First-principles data

Compound; Space group; System; observed; Method; Remark; Result
CaBAs(010); C2/m, #12; t_film = 7.1 Å; -; GGA-PBEsol; doubtful; electronic density of states near the Fermi level (within about 0.2 eV) 0.165 states/eV per atom
chalcopyrite CuGaS2(110); -; t_film = 11.3 Å; -; GGA-PBEsol; -; surface energy σ 0.54 J/m^2
Ti4Al2BC; P-3m1, #164; O_C center, 1/4 substitution; -; GGA-PBEsol; -; electronic density of states near the Fermi level (within about 0.4 eV) 0.570 states/eV per atom
Hf3ZrTi2N6; P-1; neutral Ti-on-Hf antisite (site 1 of 2), 24-atom cell; -; r²SCAN; -; electronic density of states near the Fermi level (within about 0.4 eV) 0.384 states/eV per atom
BaReO3; Pm-3m; -; -; LAK; doubtful; electronic density of states near the Fermi level (within about 0.4 eV) 0.567 states/eV per atom
hexagonal-diamond Ge(0001); -; H-terminated 6.6 Å slab; -; vdW-DF-cx; -; EA 4.00 eV
MnP-type NiSi(100); Pnma, #62; t_film = 10.2 Å; -; GGA-PBEsol; -; "average nearest-neighbor distance ⟨dNN⟩ 2.264 Å; extent of the slab's atomic coordinates along the surface normal 9.273 Å; separation of the closest pair of atoms 2.224 Å"
argutite (GeO2); -; (100) facet, t_film = 6.6 Å; -; GGA-PBE; doubtful: it includes the strain energy of another functional's geometry; surface energy σ 0.86 J/m^2
Sn2GeSiO8; Cmmm, #65; Bi_Sn center, 1/4 substitution; -; rSCAN; doubtful; "total spin magnetic moment of the cell 0.262 μB; highest spin magnetic moment among all atomic sites 0.049 μB"
wurtzite ZnS; P63mc; (10-10) surface, 13.0 Å film; ZnS (phase not stated): ionisation energy 7.5 eV (photothreshold); HSE; -; VBM depth below vacuum 6.56 eV
rutile MnF2(001); -; t_film = 9.9 Å; -; HSE03; not the ground state; VBM depth below vacuum 5.78 eV
MnSn2; I4/mcm; (101) surface, 4.1 Å film; -; GGA-PBEsol; -; "electronic density of states near the Fermi level (within about 0.2 eV) 0.659 states/eV per atom; spin polarization near the Fermi level -13.36 %; highest spin magnetic moment among all atomic sites 2.774 μB"
Si3AsP2; -; 2D slab; -; GGA-PBEsol; doubtful: the k-mesh, or the interpolation on it, may be too coarse; "unit cell dimension a 3.594 Å; b-axis length 20.47 Å"
Pb3Se2Te; P21/m; (010) surface, 6.6 Å film; -; GGA-PBEsol; -; surface energy σ 0.49 J/m^2
K2MnF4; I4/mmm, #139; neutral H_i center, periodic cell with 28 atoms; -; r2SCAN+rVV10; -; "total spin magnetic moment of the cell 1 μB; highest spin magnetic moment among all atomic sites 4.160 μB"
HfTiGe2O8; Immm; -; -; GGA-PBEsol; -; calculated VBM–CBM gap 1.36 eV
In3P2As; Cm, #8; neutral Vac_In center (next to 2 As and 2 P), periodic cell with 30 atoms; -; HSE; -; "calculated width of the largest electronic gap close to EF 0.290 eV; calculated E_gap (HOMO-LUMO) 0.162 eV; highest spin magnetic moment among all atomic sites 0.245 μB"
GaAl3N4; P3m1, #156; -; -; GGA-PBEsol; -; formation energy per atom -1.27 eV per atom
Zr5CN4(110); I4/mmm, #139; t_film = 9.2 Å; -; GGA-PBE; -; WF 2.37 eV
Tc; -; (0001) film, about 9 Å thick; -; GGA-PBE; -; electronic density of states near the Fermi level (within about 0.2 eV) 0.727 states/eV per atom
orthorhombic NiGe; Pnma; (100) surface, 7.9 Å film; -; GGA-PBEsol; -; electronic density of states near the Fermi level (within about 0.2 eV) 0.560 states/eV per atom
zinc-blende CdTe; F-43m; (110) surface, 7.0 Å film; -; RPBE+D3; doubtful: it includes the strain energy of another functional's geometry; surface energy σ 0.37 J/m^2
Zn5Se4Te(11-20); R3m, #160; t_film = 8.0 Å; -; GGA-PBEsol; doubtful: it includes the strain energy of another functional's geometry; surface energy σ 0.41 J/m^2
PbCdTe2; R-3m, #166; neutral Te_Pb center, periodic cell with 28 atoms; -; GGA-PBE; -; electronic density of states near the Fermi level (within about 0.4 eV) 0.283 states/eV per atom
InTiF4(110); P-43m, #215; t_film = 7.3 Å; -; GGA-PBE; -; highest spin magnetic moment among all atomic sites 0.632 μB
delta-TiH2; Fm-3m; Sn substituting for Ti, 1 in 16; -; r²SCAN; -; ΔE_sub 5.04 eV
Nb2CrFe; P4/mmm; (110) surface, 8.6 Å film; -; GGA-PBEsol; -; surface energy σ 2.71 J/m^2
LaYO3(11-20); P3m1, #156; t_film = 5.7 Å; -; PBE0@PBE; -; calculated VBM–CBM gap 4.55 eV
ScB2; Cmmm, #65; -; ScB2 (phase not stated): band gap 0 eV (metallic, no gap); r²SCAN; -; calculated VBM–CBM gap 0.00 eV
WMoS2Te2; P3m1; Sb substituting for Te (next to 3 Mo), 1 in 8; -; optB88-vdW; -; ΔE_sub 0.95 eV
CoNi3Si8; Pm-3m, #221; Zn_Ni center, 1/6 substitution; -; GGA-PBEsol; -; ΔE_sub 3.21 eV
Ti2ZnSn; Pmmm, #47; -; -; GGA-PBE; -; atomic volume 17.6 Å3/atom